DFT results

crystal & space group & method & result \\
\hline
Ru$_2$HfTe$_6$ & Pnnm, no. 58 & r2SCAN+rVV10 & E$_f$ -0.41 eV per atom \\
HfMn$_2$Te$_4$ & P2/m, no. 10 & r2SCAN+rVV10 & crystallographic density D$_x$ 7.03 g/cm^3; formation energy ΔE$_{cp}$ relative to the most competing phases 46 meV atom⁻¹; atomisation energy per atom 4.07 eV per atom \\